DFT results

formula & symmetry & system & functional & average outward displacement of the defect's nearest neighbors [Å] & displacement d$_{max}$ of the most displaced host atom [Å] \\
\hline
In$_{5}$PAs$_{3}$Sb & Cm, No. 8 & neutral V$_{In}$ defect (site 4 of 5), 30-atom cell & r2SCAN & -0.406 & 0.865 \\
FeSi-type ruthenium monosilicide & - & neutral Si$_{Ru}$ defect, 32-atom cell & LDA & -0.002 & 0.192 \\
NiCo$_{2}$S$_{4}$ (nickel cobalt sulfide) & I4$_{1}$/amd, No. 141 & neutral Co$_{Ni}$ defect, 28-atom cell & PBE & -0.038 & 0.038 \\
TiNbO4 & I-4m2 & neutral Nb vacancy, 30-atom cell & PBE & 0.193 & 0.350 \\
ordered Si$_{0.5}$Ge$_{0.5}$ & R$\bar{3}$m, No. 166 & neutral Si$_{Ge}$ defect, 64-atom cell & PBEsol & -0.037 & 0.038 \\
NiAs$_{2}$ (nickel diarsenide) & P$\bar{1}$, No. 2 & neutral V$_{Ni}$ defect, 30-atom cell & PBEsol & -0.114 & 0.203 \\
Sr2CaO3 & P-3m1 & neutral O vacancy (next to 6 Sr), under -2.4% of biaxial strain in the (0001) plane ({111} on the underlying cubic axes), 24-atom cell & PBE & 0.040 & 0.042 \\
Y$_{2}$ScAlO$_{6}$ & R$\bar{3}$, No. 148 & neutral V$_{Y}$ defect, 40-atom cell & r2SCAN & 0.183 & 0.318 \\
Bi$_{2}$O$_{2}$Se (bismuth oxyselenide) & I4/mmm, No. 139 & neutral V$_{Bi}$ defect, 25-atom cell & PBEsol & 0.152 & 0.153 \\
ordered CdSe$_{0.75}$S$_{0.25}$ & Pm$\bar{3}$m, No. 221 & neutral Se$_{S}$ defect, 32-atom cell & r2SCAN & 0.058 & 0.058 \\
In2PSb & P3m1 & neutral Sb-on-P antisite, 36-atom cell & r2SCAN & 0.194 & 0.239 \\
HfNb2CN2 & P-3m1 & neutral Nb-on-Hf antisite, 24-atom cell & PBEsol & 0.032 & 0.080 \\
InAl5PAs5 & Cm & neutral As vacancy (site 5 of 5), 36-atom cell & r2SCAN & -0.183 & 0.933 \\
In$_{2}$GaAlO$_{6}$ & P$\bar{6}$m2, No. 187 & neutral V$_{O}$ defect (next to 1 Ga and 3 In), 30-atom cell & PBE & -0.021 & 0.193 \\
CdZn3S4 & P3m1 & neutral Cd-on-Zn antisite (site 1 of 3), 32-atom cell & PBEsol & 0.133 & 0.154 \\
InGa$_{2}$AlP$_{4}$ & R3m, No. 160 & neutral V$_{P}$ defect (next to 3 Al and 1 Ga), 32-atom cell & PBEsol & -0.112 & 0.397 \\
Ge3C & P-4m2 & neutral C-on-Ge antisite (next to 4 Ge), 32-atom cell & PBE & -0.310 & 0.314 \\
AlCu$_{2}$InO$_{4}$ & P$\bar{3}$m1, No. 164 & neutral V$_{O}$ defect (next to 3 Al and 1 Cu), 32-atom cell & PBE & -0.100 & 0.467 \\
CaPd$_{2}$P$_{2}$ & I4/mmm, No. 139 & neutral V$_{Ca}$ defect, 25-atom cell & r2SCAN & -0.002 & 0.017 \\
HgZnSSe & R3m, No. 160 & neutral V$_{Hg}$ defect, 28-atom cell & PBEsol & -0.227 & 0.262 \\
w-BN & P63mc & neutral N vacancy, 36-atom cell & PBEsol & 0.034 & 0.092 \\
In$_{3}$Al$_{2}$P$_{3}$As$_{2}$ & Cm, No. 8 & neutral V$_{As}$ defect (next to 4 Al), 30-atom cell & PBE & -0.176 & 0.321 \\
TaSi3C4 & P3m1 & neutral Ta vacancy, 32-atom cell & PBEsol & 0.029 & 0.145 \\
CsTiF3 & Pm-3m & neutral Cs vacancy, 40-atom cell & PBEsol & 0.008 & 0.047 \\
Mg$_{5}$In & P$\bar{6}$2m, No. 189 & neutral V$_{Mg}$ defect (next to 2 In and 10 Mg), 36-atom cell & PBE & -0.038 & 0.079 \\
Hf4Al2CN & P-3m1 & neutral N vacancy, 32-atom cell & PBE & 0.042 & 0.046 \\
β-GaAlO$_{3}$ & - & neutral V$_{O}$ defect (next to 1 Al and 3 Ga), 30-atom cell & PBEsol & -0.053 & 0.161 \\
CuAu-ordered Al$_{0.5}$Ga$_{0.5}$As & - & neutral V$_{Al}$ defect, 32-atom cell & PBE & -0.157 & 0.157 \\
TaWS$_{3}$Te & P3m1, No. 156 & neutral V$_{W}$ defect, 24-atom cell & rev-vdW-DF2 & -0.011 & 0.296 \\
ordered Mg$_{0.5}$Zn$_{0.5}$O & P3m1, No. 156 & neutral Zn$_{Mg}$ defect (site 2 of 2), 32-atom cell & PBEsol & 0.014 & 0.040 \\
ordered GaP$_{0.4}$As$_{0.6}$ & I$\bar{4}$m2, No. 119 & neutral V$_{Ga}$ defect (next to 4 P), 30-atom cell & PBE & -0.055 & 0.127 \\
Ta2Mo2SSe7 & P3m1 & neutral Mo vacancy (site 1 of 2), 36-atom cell & r2SCAN+D3(BJ) & 0.060 & 0.106 \\